Calculated properties

La2Hf3N6 [C2/m] / DFT-r2SCAN / calculated E_gap: 0.89 eV
Y3ScO6 [Ibca] / DFT-HSE06 / calculated lowest direct bandgap: 5.85 eV